Simulation summary

The reaction [C2H3O2]* + HfCp(OMe)3 → OMe* + [C2H3O2]Hf(C5H5)(OMe)2 (HfCp(OMe)3 = (cyclopentadienyl)trimethoxohafnium) at a full inhibitor layer of acetic acid (bound by AcOH + OH* → C2H3O2* + H2O; 3.4 per nm²), less one molecule per cell, on amorphous SiO2 film surface with an areal OH density of 4.1/nm² (1.45 nm² periodic slab model) was studied in optB88-vdW//r2SCAN+rVV10 (remark: not checked against measurements; one patch of a glass that a learned potential made; the slab has a lower form), where its transition-state energy referenced to the reactants at infinite separation equals -0.20 eV, its energy barrier with respect to the adsorbed state equals 1.07 eV, its energy change of reaction from isolated reactants to adsorbed products equals -1.07 eV and its reaction energy from the separated reactants to the separated products equals -0.33 eV.